barium yttrium sulfide Ba2YS3 [P-3m1] by LDA → electronic density of states near the Fermi level (within about 0.2 eV) 0.281 states/eV per atom
Heusler FeCo2Ge by HSE06 → electronic density of states near the Fermi level (within about 0.2 eV) 0.119 states/eV per atom, spin polarization around the Fermi energy 99.88 %, maximum local spin moment 3.309 μB
NbIrAgAl intermetallic [F-43m] by LDA → electronic density of states near the Fermi level (within about 0.2 eV) 0.442 states/eV per atom, average Fermi velocity 1.941 10⁵ m/s
calcium palladium indium nitride Ca2PdInN [P4/mmm] by optB86b-vdW → electronic density of states near the Fermi level (within about 0.2 eV) 0.680 states/eV per atom
ScMg2 intermetallic [Cmcm] by HSE06 → electronic density of states near the Fermi level (within about 0.2 eV) 0.526 states/eV per atom
Nb3In [Pm-3n] by BLYP → electronic density of states near the Fermi level (within about 0.2 eV) 1.690 states/eV per atom
LuPtP [P-6m2] by r²SCAN+SOC → electronic density of states near the Fermi level (within about 0.2 eV) 0.333 states/eV per atom, average Fermi velocity 6.290 10⁵ m/s
tantalum silicide Ta5Si [R-3m] by r²SCAN → electronic density of states near the Fermi level (within about 0.2 eV) 0.739 states/eV per atom
BaIrNiCu [R3m], +1.6% biaxial strain in the (0001) plane, other dimensions held by HISS → electronic density of states near the Fermi level (within about 0.2 eV) 0.256 states/eV per atom, average Fermi velocity 6.012 10⁵ m/s, strain energy per atom 9.766 meV/atom, direction-averaged in-plane stress σip (positive for tension) 4.571 GPa
yttrium cobalt carbide YCoC2 [Amm2] by PBEsol → electronic density of states near the Fermi level (within about 0.2 eV) 0.398 states/eV per atom, average Fermi velocity 2.337 10⁵ m/s, direction-averaged ωp 2.266 eV, product of resistivity and electron mean free path, averaged over directions 24.79 10⁻¹⁶ Ω m²
Sr2Cd2SiGe [P4mm], on the lattice of Sr2Mg2SiGe by PBEsol → electronic density of states near the Fermi level (within about 0.2 eV) 0.214 states/eV per atom
TiCu2Al intermetallic [P4/mmm] by LAK → electronic density of states near the Fermi level (within about 0.2 eV) 0.766 states/eV per atom, average Fermi velocity 3.703 10⁵ m/s
iridium antimonide IrSb [P63/mmc] by HSE06 → electronic density of states near the Fermi level (within about 0.2 eV) 0.358 states/eV per atom, average Fermi velocity 10.10 10⁵ m/s
Zr2SSeTe2 [P3m1] by r²SCAN+rVV10 → electronic density of states near the Fermi level (within about 0.2 eV) 0.117 states/eV per atom, Hill-averaged shear modulus GH 20.27 GPa, modulus of elasticity (Hill average) 49.78 GPa, elastic tensor component C11 96.76 GPa, elastic tensor component C12 22.41 GPa, elastic tensor component C13 10.30 GPa
Si5CGe4 [R3m], uniaxial strain ∥ [0001]: -3%, transverse dimensions constant by r²SCAN → electronic density of states near the Fermi level (within about 0.2 eV) 0.051 states/eV per atom, strain energy per atom 12.50 meV/atom, σ_uniaxial (tensile > 0) -7.132 GPa
Ba2MnZn2Sb2O2 [I4/mmm] by PBEsol → electronic density of states near the Fermi level (within about 0.2 eV) 0.121 states/eV per atom, spin polarization around the Fermi energy -30.20 %, Hill-averaged shear modulus GH 32.37 GPa, modulus of elasticity (Hill average) 82.59 GPa, elastic tensor component C11 116.0 GPa, elastic tensor component C12 69.16 GPa